Calculated properties

| crystal | case | method | remark | selenium-77 hyperfine interaction tensor eigenvalue closest to zero [MHz] | principal Se-77 HFCC of intermediate magnitude [MHz] | principal ⁷⁷Se hyperfine coupling constant (largest in magnitude) [MHz] |
|---|---|---|---|---|---|---|
| silicon (Si) | (Ge_Si–Se_Si) defect complex, charge +1, spin 1/2, about C3v symmetry, nucleus: Se with 3 Si at 2.49 to 2.51 Å and 1 Ge at 2.66 Å, part of the defect, 2.66 Å from the atom with the most spin | DFT-HSE06 | probably depends on the cell's size; the isotropic part lacks core polarization; in a test radical the isotropic part was over 25% off the all-electron value | 1731 | 1740 | 1740 |